First-principles data

amorphous Ga2O3 (a-Ga2O3), Ga atom (neighbours O at 1.87, 1.89, 1.89, 1.91 and 2.16 Å; nearest metal Ga at 2.80 Å; 4.59 Å from the defect) at an O vacancy (charge +1; the missing O was bonded to 3 Ga; nearest metals Ga at 1.7 Å, Ga at 2.3 Å, Ga at 3.1 Å, Ga at 3.3 Å and Ga at 3.6 Å); r²SCAN (remark: a learned potential made the glass; this form is never the stable one in HSE06); net s spin on the atom (in its PAW sphere): 0.002 electrons; net p spin on the atom (in its PAW sphere): 0.002 electrons; net d spin on the atom (in its PAW sphere): 0.001 electrons
amorphous indium gallium zinc oxide with an atomic ratio of In:Ga:Zn = 1:3:2, H atom (neighbours Zn at 1.68 Å (which has 3 O), Ga at 1.73 Å (3 O); nearest O at 2.58 and 2.83 Å) at an O vacancy holding one H (charge 0; as H on metal; the missing O was bonded to 2 Ga and 1 Zn; nearest metals Ga at 1.6 Å, Ga at 1.9 Å, Zn at 2.2 Å, Ga at 3.2 Å and Ga at 3.3 Å); LAK on r2SCAN geometries (remark: a learned potential made the glass; this form is never the stable one in HSE06); net s spin on the atom (in its PAW sphere): 0.056 electrons
In-Zn-O in the amorphous phase (In:Zn at. ratio 1:3), Zn atom (neighbours O at 1.96, 1.96, 2.04 and 2.10 Å; H at 1.73 Å; nearest metal Zn at 2.85 Å; 1.73 Å from the defect) at interstitial H (charge 0; as H on metal; nearest metals Zn at 1.7 Å, Zn at 2.1 Å, Zn at 2.8 Å, Zn at 3.0 Å and Zn at 3.1 Å); LAK on r2SCAN geometries (remark: a learned potential made the glass; the structure isn't a minimum in HSE06; this form is never the stable one in HSE06); net s spin on the atom (in its PAW sphere): -0.009 electrons; net p spin on the atom (in its PAW sphere): 0.015 electrons; net d spin on the atom (in its PAW sphere): 0.088 electrons
amorphous Ga-Zn oxide (Ga:Zn = 1:2), Zn atom (neighbours O at 1.86 and 1.98 Å; nearest metal Zn at 2.69 Å; 4.74 Å from the defect) with the most spin in its sphere at an O vacancy holding one H (charge 0; as H on metal; the missing O was bonded to 1 Ga and 2 Zn; nearest metals Ga at 1.8 Å, Zn at 1.9 Å, Zn at 2.1 Å, Zn at 3.0 Å and Ga at 3.4 Å); r²SCAN (remark: a learned potential made the glass; this form is never the stable one in HSE06); net s spin on the atom (in its PAW sphere): 0.119 electrons; net p spin on the atom (in its PAW sphere): 0.078 electrons; net d spin on the atom (in its PAW sphere): 0.001 electrons
low-density amorphous structure of InGaZnO4 at 5.24 grams per cubic centimetre, O atom (neighbours Ga at 1.79 Å (which has 4 O), Ga at 1.82 Å (3 O), Zn at 1.96 Å (4 O); 2.84 Å from the defect) at an O vacancy (charge +1; the missing O was bonded to 1 Ga and 2 Zn; nearest metals Ga at 1.9 Å, Zn at 2.3 Å, Zn at 2.3 Å, Zn at 3.1 Å and In at 3.7 Å); r²SCAN (remark: a learned potential made the glass; this form is never the stable one in HSE06); net s spin on the atom (in its PAW sphere): 0.007 electrons; net p spin on the atom (in its PAW sphere): 0.048 electrons
amorphous indium gallium zinc oxide with an atomic ratio of In:Ga:Zn = 3:1:2, In atom (neighbours O at 2.08, 2.09, 2.11, 2.12 and 2.25 Å; nearest metal Ga at 3.12 Å; 4.31 Å from the defect) at an O vacancy (charge +1; the missing O was bonded to 1 In, 2 Ga and 1 Zn; nearest metals In at 1.8 Å, Ga at 2.1 Å, Zn at 2.1 Å, Ga at 2.2 Å and In at 3.8 Å); r²SCAN (remark: a learned potential made the glass; it may ionize in a larger cell; this form is never the stable one in HSE06); net s spin on the atom (in its PAW sphere): 0.004 electrons; net p spin on the atom (in its PAW sphere): 0.001 electrons; net d spin on the atom (in its PAW sphere): 0.000 electrons
amorphous indium gallium zinc oxide with an atomic ratio of In:Ga:Zn = 2:1:3, In atom (neighbours O at 2.11, 2.17, 2.18, 2.19, 2.21 and 2.23 Å; nearest metal Zn at 2.88 Å; 3.48 Å from the defect) at an O vacancy holding one H (charge 0; as H on metal; the missing O was bonded to 2 In and 2 Zn; nearest metals Zn at 1.9 Å, In at 2.0 Å, Zn at 2.0 Å, In at 2.5 Å and In at 3.5 Å); LAK on r2SCAN geometries (remark: a learned potential made the glass; it may ionize in a larger cell; this form is never the stable one in HSE06); net s spin on the atom (in its PAW sphere): 0.002 electrons; net p spin on the atom (in its PAW sphere): -0.001 electrons; net d spin on the atom (in its PAW sphere): 0.000 electrons
In-Zn-O in the amorphous phase (In:Zn at. ratio 5:1), O atom (neighbours Zn at 1.96 Å (which has 4 O), In at 2.14 Å (5 O), In at 2.20 Å (5 O), In at 2.30 Å (4 O); 4.06 Å from the defect) at an O vacancy (charge +1; the missing O was bonded to 3 In; nearest metals In at 2.3 Å, In at 2.4 Å, In at 2.8 Å, In at 3.0 Å and In at 3.2 Å); LAK on r2SCAN geometries (remark: a learned potential made the glass; it may ionize in a larger cell; this form is never the stable one in HSE06); net s spin on the atom (in its PAW sphere): 0.007 electrons; net p spin on the atom (in its PAW sphere): 0.040 electrons
amorphous indium gallium zinc oxide with an atomic ratio of In:Ga:Zn = 1:2:1, In atom (neighbours O at 2.18, 2.19, 2.19, 2.22, 2.23 and 2.23 Å; nearest metal Ga at 3.12 Å; 3.92 Å from the defect) at an O vacancy holding one H (charge 0; as H on metal; the missing O was bonded to 1 In and 2 Ga; nearest metals In at 1.5 Å, Ga at 1.8 Å, Zn at 2.3 Å, Ga at 2.8 Å and Zn at 3.7 Å); LAK on r2SCAN geometries (remark: a learned potential made the glass; this form is never the stable one in HSE06); net s spin on the atom (in its PAW sphere): -0.001 electrons; net p spin on the atom (in its PAW sphere): -0.001 electrons; net d spin on the atom (in its PAW sphere): 0.000 electrons
amorphous indium gallium zinc oxide with an atomic ratio of In:Ga:Zn = 1:1:2, H atom (neighbours Ga at 1.61 Å (which has 3 O), Ga at 1.79 Å (4 O); nearest O at 2.48 and 2.49 Å) at an O vacancy holding one H (charge 0; as H on metal; the missing O was bonded to 2 Ga and 1 Zn; nearest metals In at 1.9 Å, Zn at 2.2 Å, Ga at 2.7 Å, In at 3.0 Å and Ga at 3.1 Å); HSE06 on r2SCAN geometries (remark: a learned potential made the glass; it may ionize in a larger cell; this form is never the stable one in HSE06); net s spin on the atom (in its PAW sphere): 0.001 electrons
In-Zn-O in the amorphous phase (In:Zn at. ratio 1:5), In atom (neighbours O at 2.13, 2.14, 2.15, 2.16 and 2.18 Å; nearest metal Zn at 2.92 Å; 4.47 Å from the defect) at interstitial H (charge 0; as H on metal; nearest metals Zn at 1.8 Å, In at 2.0 Å, Zn at 2.8 Å, Zn at 2.9 Å and Zn at 3.0 Å); HSE06 on r2SCAN geometries (remark: a learned potential made the glass; the structure isn't a minimum in HSE06; this form is never the stable one in HSE06); net s spin on the atom (in its PAW sphere): -0.001 electrons; net p spin on the atom (in its PAW sphere): 0.001 electrons; net d spin on the atom (in its PAW sphere): 0.000 electrons
In-Ga-O in the amorphous phase (In:Ga at. ratio 1:1), In atom (neighbours O at 2.09, 2.21, 2.25, 2.33 and 2.35 Å; nearest metal Ga at 3.15 Å; 2.07 Å from the defect) with the most spin in its sphere at an O vacancy (charge +1; the missing O was bonded to 3 In; nearest metals In at 2.0 Å, In at 2.1 Å, In at 2.5 Å, Ga at 3.4 Å and In at 3.4 Å); r²SCAN (remark: a learned potential made the glass; this form is never the stable one in HSE06); net s spin on the atom (in its PAW sphere): 0.129 electrons; net p spin on the atom (in its PAW sphere): 0.083 electrons; net d spin on the atom (in its PAW sphere): 0.004 electrons